Calculated properties

Within r²SCAN+rVV10 with HSE06 band edges, Pm-3m RuAl(110) on P4mm BaTiO3(100) (remark: this method failed a lab check: a barrier's change between two metals on one substrate) is found to have an n-type Schottky barrier height of 0.500 eV and a p-type Schottky barrier height of 2.78 eV.

the erbium arsenide (100) (Fm-3m)/zirconium oxysulfide (100) (P2_13) contact was studied in r²SCAN+rVV10 with HSE06 band edges (remark: this method failed a lab check: a barrier's change between two metals on one substrate; 4f levels left out), where its n-type Schottky barrier height equals 1.45 eV and its p-type Schottky barrier height equals 2.03 eV.